Simulation summary

According to r²SCAN, Cl at the (11-22)[1-100] symmetric tilt grain boundary in hcp Ru (solute coverage 1.06 atoms/nm²) (remark: this method missed its lab check) has a ΔE_seg of the lowest-energy segregation site vs. the most stable bulk Ru site (negative = favourable) of -0.90 eV.
According to PBE0-D3(BJ)/SMD//B3LYP-D4, the Si–F cleavage reaction of Si(OH)3-F with OH⁻ in water (associative pathway, 3 additional explicit waters, etchant concentration 1 mol/L) (remark: this method missed its lab check) has a Gibbs free energy barrier at 25 °C (largest rise from the reactants or any preceding minimum) of 50.9 kJ/mol and a log10 k (Eyring, per bond, k in s⁻¹, 25 °C, 1 M etchant) of 3.9.
According to rev-vdW-DF2, the elementary step Si(CH3)2(OC(CH3)(CHC(CH3)(O)))* → Si(CH3)2* + acac* over Ir(111) (acac: acetylacetonate) (remark: this method missed its lab check) has an Ea from the adsorbed reactant of 0.69 eV.
At the PBEsol on HSE06 geometries level, interstitial Ru (Ru_{i}) in c-silicon (charge 0, spin 1, about Td symmetry, nucleus: Si with 4 Si at 2.33 to 2.35 Å, 4.79 Å from the atom with the most spin, mean of 4 alike) shows a Voronoi atomic spin population ρ of 0.008 electrons.
At the a collision-limit estimate on ωB97M-V//PBE0-D3(BJ) level, the gas-phase reaction ZrH2 → ZrH + H (remark: not checked against measurements; a ground state's spin is unsure; spin-orbit coupling is treated only roughly) shows a common logarithm of an upper bound on the high-pressure-limit rate constant in s⁻¹ at 200 °C of -17.7, a common logarithm of an upper bound on the high-pressure-limit rate constant in s⁻¹ at 300 °C of -11.9 and a common logarithm of an upper bound on the high-pressure-limit rate constant in s⁻¹ at 400 °C of -7.8.
At the optB88-vdW//rev-vdW-DF2 level, the decomposition of chemisorbed or physisorbed CH2NCH to surface-bound CHNCH and H on Al/Ir-terminated IrAl(110) (remark: the same calculation in rev-vdW-DF2 missed its lab check) shows an Ea from the adsorbed reactant of 0.64 eV.
According to HSE06 ΔSCF on r2SCAN+rVV10 geometries, a surface Hf atom (bonded to 6 O, and to F of the adsorbate; 3.8 Å below the adsorbate-free surface's top heavy atom) beside intact adsorbed HfF4 on amorphous HfO2 with 6.7 OH per nm² (coverage 0.84 per nm²) (remark: its lab check passed, but had no case like this; one small patch, and a learned potential made the glass; its calibration, in a metal, may not carry over; less sure for a transition metal in a compound) has an EB(Hf 4f7/2) (adsorbate-free surface E_vac = 0, calibrated to one experimental line) of 20.45 eV.
At the r²SCAN level, a Ga atom (neighbours O at 1.79, 1.82 and 1.86 Å; nearest metal Ga at 2.72 Å; 1.69 Å from the defect) at an O vacancy holding one H (charge 0; as H on metal; the missing O was bonded to 3 Ga; nearest metals Ga at 1.7 Å, Ga at 2.0 Å, Ga at 2.1 Å, Ga at 3.4 Å and Ga at 3.6 Å) in In-Ga-Zn oxide (amorphous, 1:3:2 metal atomic ratio) (remark: a learned potential made the glass; this form is never the stable one in HSE06) shows an integrated s spin density within the atom's PAW sphere of 0.041 electrons, a spin-up minus spin-down p occupancy of the atom's PAW sphere of 0.065 electrons and an atomic d spin population ρd within the PAW radius of 0.015 electrons.
At the ωB97M-V//ωB97X-D3(BJ) level, dissociative electron attachment to gas-phase IrF2Cl2 yielding F⁻ and IrFCl2 (remark: not checked against measurements) shows a thermochemical onset at 0 K of -0.09 eV.
At the optB88-vdW//rev-vdW-DF2 level, SiH2Br2(ads) on W(110) (remark: the same calculation in rev-vdW-DF2 missed its lab check on binding energies; some starts fell apart, so it may be short-lived) shows a harmonic free energy of adsorption at 10 Pa and 200 °C of -1.43 eV, a harmonic free energy of adsorption at 10 Pa and 300 °C of -1.16 eV and a harmonic free energy of adsorption at 10 Pa and 400 °C of -0.90 eV.
At the ωB97X-D3(BJ) level, gaseous TaOF2⁻ (singlet, anion of: difluorooxotantalum) shows a Ta partial atomic charge (Hirshfeld) of 0.14 e, an O partial atomic charge (Hirshfeld) of -0.51 e and a Hirshfeld (stockholder) charge of each F atom of -0.31 e.
At the r2SCAN+rVV10 level, the band of the scissor of CH2 bonded to two C (one mode per cell) at the reacting site after the step O-H* + Ru(EtCp)(dmpd) → O-Ru(EtCp)* + Hdmpd (dmpd = 2,4-dimethylpentadienyl) on hydroxylated α-cristobalite SiO2(101) (single silanols, 4.9 OH/nm²) (lateral cell size 1.6 nm²) (remark: such values missed their lab check in r2SCAN+rVV10; the product may have lower forms) shows a harmonic frequency of 1458 cm⁻¹.
At the HSE06 on r2SCAN geometries level, an In atom (bonded to 5 O at 2.05 to 2.35 Å) in In-Ga-Zn oxide (amorphous, 4:2:3 metal atomic ratio) (no defects, quench #6) (remark: such values missed their lab check, which had only other elements; a learned potential made the glass) shows a ¹¹⁵In quadrupole coupling C_Q (eQV_zz/h) of -216 MHz.
At the HSE06 ΔSCF on r2SCAN+rVV10 geometries level, a surface N atom (bonded to 2 H and Si, and to F of the adsorbate; donating an H bond to F; level with the adsorbate-free surface's top heavy atom) beside reacted ClF3 (split into ClF2 (with no bond to the surface) and F (on N)) on β-Si3N4 (0001) with surface densities of 6.0 nm⁻² for NH2 and 6.0 nm⁻² for NH (adsorbed at an areal density of 0.67/nm²) (remark: its lab check passed, but had no case like this; other products may be lower; less sure, as electrons probably drifted into a level that the hole pulls down) shows an EB(N 1s) (adsorbate-free surface E_vac = 0, calibrated to one experimental line) of 406.44 eV and a N 1s BE shift from the substrate signal of 6.00 eV.
According to rev-vdW-DF2, the H-transfer step from adsorbed SiH3OH to the Mo(110) surface, SiH3OH* → SiH2OH* + H* (remark: it probably has a faster way to split) has a stretched Si-H bond length in the TS geometry (bond breaking) of 1.90 Å, a TS imaginary mode frequency with a frozen slab (absolute value) of 305 cm⁻¹, a Q_ads^TS (Bader, net) of -0.68 e and a change in forward activation energy on including zero-point energy of 0.01 eV.
At the r²SCAN level, the (110) APB in cubic CoAl (cobalt aluminide) (Pm-3m) (fault vector 1/2[1-11], laterally relaxed away from the ideal geometry, at 2% biaxial compression in the fault plane) (remark: rough) shows a normal displacement across the fault (positive for expansion) of 0.17 Å.
At the r2SCAN (VASP) level, Zr on Al's site at the intrinsic stacking fault on (111) in Al (Fm-3m) shows a defect relaxation volume away from the fault, in the bulk-like region of 9.3 Å³.
At the optB88-vdW//r2SCAN+rVV10 level, MoCl5 adsorbed on a full inhibitor layer of (dimethylamino)trimethylsilane (bound by SiMe3(NMe2) + H* → SiC3H9* + C2H7N; 2.5 per nm²) on amorphous Si2N2O with 1.7 NH2, 3.4 OH and 3.4 NH per nm² (1.18 nm² cell) (remark: not checked against measurements; one patch of a glass that a learned potential made; the slab has a lower form) shows a molecular ΔE_ads (negative for binding) of -0.75 eV.
According to rev-vdW-DF2, the reaction Mo(N(CH3)2)3* → Mo(N(CH3)2)2* + N(CH3)2* on Mo/N-terminated β-Mo2N(001) (remark: the program warned about an electronic state) has a stretched Mo-N bond length in the TS geometry (bond breaking) of 3.17 Å, a TS imaginary mode frequency with a frozen slab (absolute value) of 119 cm⁻¹, a Q_ads^TS (Bader, net) of -0.52 e and a change in forward activation energy on including zero-point energy of -0.06 eV.
According to HSE06 on r2SCAN geometries, an O atom (bonded to 3 In and 1 Zn; 3.19 Å from the defect) at an O vacancy holding one H (charge +1; as H on metal; the missing O was bonded to 2 Ga and 1 Zn; nearest metals Ga at 1.8 Å, Zn at 1.8 Å, Ga at 2.9 Å, Zn at 3.8 Å and Ga at 3.9 Å) in am-InGaZnO4 (remark: such values missed their lab check; a learned potential made the glass) has a ¹⁷O quadrupolar coupling constant C_Q of 1.63 MHz.
At the r²SCAN level, Li4RhH5 (I4/mmm) (r2SCAN structure) shows a (ρ₀λ)_a, constant mean free path of 19.6 ×10⁻¹⁶ Ω m², a c-axis ρ₀λ figure of merit in the constant-mean-free-path approximation of 15.7 ×10⁻¹⁶ Ω m² and a ρ0λ from the directionally averaged conductivity in the constant-mean-free-path approximation of 18.1 ×10⁻¹⁶ Ω m².
At the PBE0-D3(BJ) level, the gas-phase reaction SnCl3(NEt2) → SnHCl3 + EtN=CHMe shows a transition-state imaginary wavenumber (magnitude) of 923 cm⁻¹, a TS C-H bond distance (cleaving bond) of 1.718 Å, a TS Sn-N bond distance (cleaving bond) of 2.132 Å and a forming Sn-H bond length in the transition state of 1.916 Å.
At the r2SCAN ΔSCF on r2SCAN+rVV10 geometries level, a surface Al atom (bonded to F and 4 O; 2.0 Å below the surface's top heavy atom) of F-terminated amorphous Al2O3 (7.2 F nm⁻²) (remark: its lab check passed, but had no case like this; one small patch, and a learned potential made the glass; the surface is metastable, as it has a lower form; its calibration, in a metal, may not carry over) shows an Al 2p3/2 XPS binding energy on the vacuum scale with single-line experimental calibration of 82.10 eV.
According to r2SCAN+rVV10, the reaction BH3(g) → BH2* + H* (dissociative adsorption; BH2 goes to the Sn atom and H to the Si atom) at the two atoms of one dimer (bare Si and bare Sn) on clean Si(001)-(2×1) surface (2.36 nm² slab cell) has a zero-point vibrational energy (ZPVE) correction to the barrier height, measured from the adsorbed state of -0.06 eV, a ZPE correction to the transition state energy, referenced to the separated reactants of 0.04 eV, a ZPE(adsorbed state before reaction) − ZPE(separated reactants) of 0.10 eV and a ZPE correction to the reaction energy, separated reactants → product of 0.07 eV.
According to r²SCAN, Sc-site S at the [001] symmetric tilt Σ5 (310) boundary in the L1₂ intermetallic Al3Sc (one Sc atom replaced by solute per 1.06 nm² of GB, 2.4 Å from the boundary plane) (remark: not checked against measurements; the solute relaxes over 1 Å off that site) has a solute segregation energy, referenced to a substitutional site in bulk Al3Sc (negative values favour segregation) of -1.55 eV.
At the LAK ΔSCF on r2SCAN geometries level, the metal atom (of those within 4 Å) whose 1s level changes most at an O vacancy (charge +2) in In-Ga-Zn oxide (amorphous, 5:1:3 metal atomic ratio) (remark: not checked against measurements; a learned potential made the glass; most sites include a lasting rearrangement of the glass) shows a Zn 2p XPS BE shift variability between sites where the probed atom is Zn (1 SD, n = 6) of 0.46 eV.
At the r²SCAN level, H_i at a (110) anti-phase boundary (APB) in cubic AlAs (aluminum arsenide) (F-43m) (with an in-plane translation away from the ideal structure, q = +1) shows a nearest-neighbour distance of H at the lowest-energy site in the fault of 1.648 Å and a H nearest-neighbour distance far from the fault plane of 1.543 Å.
At the PBEsol on r2SCAN+rVV10 geometries level, (0001)-oriented wurtzite Al0.67Sc0.33N between shorted (110)-oriented niobium electrodes (8-cation-layer monodomain film, minority cations ordered in zigzag chains, sharp interfaces, bcc Nb electrodes strained to the film lattice) (remark: the same calculation in r2SCAN+rVV10 missed its lab check; the electrode is strained by up to 5.1%; includes any change in the interface's bonding) shows an n-type Schottky barrier for P away from the electrode relative to P toward it of -0.08 eV.
At the ωB97M-V//PBE0-D3(BJ) level, the gas-phase reaction SnH2Me2 → SnH2Me + Me shows a DH_298 (bond dissociation enthalpy) of 290.5 kJ/mol, a reaction free energy at 298 K and 1 bar of 243 kJ/mol, a reaction free energy at 500 K and 1 bar of 210 kJ/mol and a reaction free energy at 700 K and 1 bar of 176 kJ/mol.
According to GGA-PBEsol, Pca2₁ ZrO2 with 6.25% Ge on the cation sites (epitaxial constraint: polar phase (111), biaxial strain +2%, orientation of lowest energy for this phase, 1 SQS, Zr30Ge2O64) (remark: not checked against measurements; the best-oriented polar phase is strongly distorted) has a calculated VBM–CBM gap (counting any defect levels) of 3.74 eV.
According to r2SCAN+rVV10, isolated Ta atom on defective free-standing ML 1T-SnS2 (one V_S, upper S sublayer) (saddle-point geometry for through-sheet diffusion) has an energy cost of deforming the sheet of 4.52 eV.
At the r2SCAN-D4/SMD//B3LYP-D4 level, the aqueous process yielding P(O)(OH)2(OSiH(SiH3)2) + SiH4 from H3PO4 + SiH(SiH3)3 (pure water as a continuum only, non-dissociated solutes at 1 mol/L) (remark: checked against only a few measurements) shows a reaction free energy at 25 °C of -47.1 kJ/mol.